Cr₂Fe (space group Fmmm, no. 69) by MEAM (force field) → frequency of the lowest Γ-point optical mode (negative values denote imaginary frequencies) 112.3 cm^-1
Rh₂Ni₇ (space group Fmmm, no. 69) by SevenNet-l3i5 (machine-learned potential) → volume 11.7 Å3/atom
PdNiSi₂ (space group P4mm, no. 99) by LDA (remark: doubtful: it includes the strain energy of another functional's geometry) → heat of formation -0.51 eV atom⁻¹
H₄Hg₂As₂BrCl (space group Pmm2, no. 25) by r2SCAN+D3(BJ) → heat of formation -0.20 eV atom⁻¹
BaNiPb₂ (space group Cmcm, no. 63) by r²SCAN → volume 28.3 Å3/atom
Mg3RuPd2InPb2 (space group Amm2), on the lattice of Mg3RuPd2InGe2 by HSE → calculated VBM–CBM gap 0.00 eV
Y₂Ga₃ (space group Cmcm, no. 63) by GGA-PBEsol → frequency of the lowest Γ-point optical mode (negative values denote imaginary frequencies) 52.79 cm^-1
W2Ta3Ni (space group P4/mmm) by r²SCAN → a-axis length 3.249 Å, lattice constant c 9.092 Å, mass per unit volume 16.77 g cm⁻³, avg. NN distance rNN 2.720 Å, minimum first-shell distance around W 2.639 Å, longest W–neighbour distance in the first coordination sphere 2.776 Å
Sc₃As₂Se (space group P6₃/mmc, no. 194), uniaxial strain ε = -3% along [0001] by r²SCAN → DOS within ~0.4 eV of EF 0.300 states/eV per atom, elastic strain energy 7.944 meV per atom, uniaxial stress (tension positive) -4.032 GPa
SnZn₅S₃TeSe₂ (space group Cm, no. 8) by r²SCAN → volume 23.7 Å3/atom
SnS₂ (space group Fd-3m, no. 227), [001]–[110] shear strain: +1.2% by HLE16 (remark: doubtful) → directional harmonic mean hole mass ⟨1/mh*⟩⁻¹ 1.309 m_0
Ag₂TeS (space group Cmc2₁, no. 36) by r²SCAN → calculated VBM–CBM gap 0.00 eV